AlGa$_2$InTe$_4$ (space group P3m1) by r²SCAN -> hole effective mass (harmonic mean over directions) 0.252 m_0
InN$_2$Sc (space group R-3m), +2.4% biaxial strain in the (0001) plane by PBEsol -> calculated direct gap E$_g$,dir 2.124 eV
CdHgSSe (space group R3m) by r²SCAN -> calculated direct gap E$_g$,dir 0.210 eV
AsGePPb (space group R3m) by rev-vdW-DF2 -> electronic density of states near the Fermi level (within about 0.2 eV) 0.340 states/eV per atom, average electron speed at the Fermi level 8.783 10⁵ m/s
BiSb$_3$Se$_4$Te$_2$ (space group Pm), +1.6% biaxial strain in the (001) plane by PBE+D3(BJ) -> strain-induced change in total energy 3.233 meV/atom, ⟨σ$_∥$⟩ (tension positive) 1.192 GPa
antiperovskite InNSc$_3$ by AM05 (remark: doubtful) -> DOS at the Fermi level 0.461 states/eV per atom
GeO$_4$Si (space group Cmmm), +1.6% biaxial strain in the (001) plane by GW (G0W0 from PBE) -> calculated energy gap 4.8 eV
Co4B3 (space group C2/c), -0.5% uniaxial strain along [100] by PET-OMat-S (machine-learned potential) -> mean atomic volume 8 Å3/atom
MoSSe$_7$W$_3$ (space group P3m1), +1% biaxial strain in the (0001) plane by GFN1-xTB (tight binding) -> calculated energy gap 1.2 eV
CdSeSnTe (space group Pmm2) by PET-MAD-S 1.6 (machine-learned potential) (remark: without LO-TO splitting) -> highest optical phonon frequency at Γ 160 cm-1
CoFeNi (space group Amm2), +1.5% biaxial strain in the (001) plane by PBEsol -> mean atomic volume 11 Å3/atom
SnGe (space group Fmmm), +4.5% biaxial strain in the (001) plane by PBE -> distance from Sn to its farthest first-shell neighbor 3.317 Å, strain along the (001) plane normal -6.361 %
In$_2$N$_3$Y (space group P-3m1) by PW91 (remark: doubtful) -> hole effective mass (harmonic mean over directions) 0.665 m_0
Cu$_2$GaInO$_4$ (space group P-3m1), -1.2% biaxial strain in the (0001) plane by PBE -> mean atomic volume 13 Å3/atom
AsIn$_4$Sb$_3$ (space group P-4m2) by SevenNet-l3i5 (machine-learned potential) (remark: without LO-TO splitting) -> highest optical phonon frequency at Γ 190 cm-1
Pb$_5$SeTe$_4$ (space group R-3m) by PBEsol (remark: doubtful) -> hole effective mass (harmonic mean over directions) 0.106 m_0
PtSi$_2$Zr (space group Pmn2$_1$), -2.4% biaxial strain in the (010) plane by PET-OMat-S (machine-learned potential) -> mean atomic volume 16 Å3/atom
AlAs$_4$B$_3$ (space group P-43m) by RPBE+D3 -> hole effective mass (harmonic mean over directions) 0.220 m_0
AlBN$_2$ (space group Pm), -1.2% biaxial strain in the (001) plane by HSE06@PBE -> calculated energy gap 2.6 eV
Cr$_2$O$_{15}$Rh$_3$Sr$_6$ (space group R32) by r²SCAN -> magnetization M 0.1 μB per atom
8H-zinc(II) sulfide (space group P6$_3$mc), -0.8% biaxial strain in the (0001) plane by LDA -> hole effective mass (harmonic mean over directions) 0.413 m_0; vs experimental value: unstrained ZnS (phase not stated): hole mass = 0.58 m_e
GeN$_8$Si$_3$SnZr (space group R3m), -1.2% uniaxial strain along [0001] by r²SCAN -> calculated energy gap 1.5 eV
AlBGaN$_3$ (space group P3m1) by HSE06 -> calculated energy gap 1.3 eV
B$_2$K$_3$NbO$_{12}$Ta$_2$ (space group Amm2) by SevenNet-l3i5 (machine-learned potential) -> mean atomic volume 14 Å3/atom